{"formula": "(0001) face of graphite", "case": "one impact of a neutral 14 eV Ar atom, at peak projectile force in an impact at 45° to the surface normal on a slab at 0 K, incoming line at perpendicular distances of 1.90 and 1.47 Å from two uppermost C atoms", "xc": "PBEsol on r2SCAN geometries", "remark": "not checked against measurements; one trajectory, not a mean", "potential energy change ΔE_pot from the resting slab and far-off projectile [eV]": 4.73}
{"formula": "bare Pt(111)", "case": "one impact of a neutral 6.8 eV Xe atom, incident at 45° from the normal, on a line that passes 1.37 Å from Pt at the top and 0.74 Å from Pt at the top, slab at 0 K, at the moment of the greatest force on the projectile", "xc": "PBEsol on r2SCAN geometries", "remark": "not checked against measurements; one trajectory, not a mean", "potential energy change ΔE_pot from the resting slab and far-off projectile [eV]": 2.17}
{"formula": "pristine tungsten (100) surface", "case": "one impact of a neutral 8 eV He atom, incident along the normal, on a line that passes 1.36 Å from W at the top and 1.23 Å from W 1.5 Å below the top, slab at 0 K, at the moment of the greatest force on the projectile", "xc": "RPBE on r2SCAN geometries", "remark": "not checked against measurements; one trajectory, not a mean", "potential energy change ΔE_pot from the resting slab and far-off projectile [eV]": 6.83}
{"formula": "dimerized Si(100) (2×1) with a single Br chemisorbed on every dimer atom", "case": "one impact of a neutral 25 eV Ar atom, incident along the normal, aimed at a point 0.1 Å from the highest Si atom, on a line that passes 0.77 Å from Br 2.1 Å above the top and 0.10 Å from Si at the top, slab at 0 K, at the moment of the greatest force on the projectile", "xc": "PBEsol on r2SCAN geometries", "remark": "not checked against measurements; one trajectory, not a mean", "potential energy change ΔE_pot from the resting slab and far-off projectile [eV]": 13.66}